Simulation summary

monoclinic ordered InTe0.25Se0.25S0.5 in Pm, 2D slab, layer count 2; rev-vdW-DF2; calculated band gap 1.0 eV